DFT results

| formula | space group | lab value | theory | result |
|---|---|---|---|---|
| trigonal Li3Ga2N3 | P3m1 | - | r²SCAN | shear elastic modulus 98 GPa; E 234 GPa |
| trigonal BaLa6Hf14N21 | P-3 | - | r²SCAN | shear elastic modulus 143 GPa; E 345 GPa |
| tetragonal Cu2MgGeSe4 | I-42m | - | r2SCAN+rVV10 | average volume per atom 22 Å³/atom |
| monoclinic Ag2CdSnSe2S2(001) surface | C2 | - | r2SCAN+rVV10 | molecular adsorption energy of H2S with the functional used -0.85 eV |
| tetragonal Ba2InBi2F(111) surface | P4_2/mcm | - | r2SCAN+rVV10 | γ_surf 0.6 J m⁻² |
| B20 CoSi | - | density = 6.592 g/cm³ (FeSi type, X-ray) | GGA-PBEsol | density ρ 6.85 g/cm^3; energy relative to competing phases -147 meV/atom; density of states at the Fermi level 0.16 per eV per atom |
| tetragonal KTeOF5 | P4/nmm | - | r²SCAN | density ρ 3.25 g/cm^3; energy relative to competing phases 57 meV/atom; cohesion energy 3.49 eV atom⁻¹ |
| monoclinic Al2Se3 | Cc | - | r²SCAN | maximum eigenvalue of the hole effective-mass tensor 5.05 m0; energy separation between the highest and second-highest valence bands at the VBM k-point 0.91 eV; smallest energy separation to the next band among states near the valence band maximum 0.59 eV; energy separation between the VBM and the opposite-spin valence band edge 0.00 eV |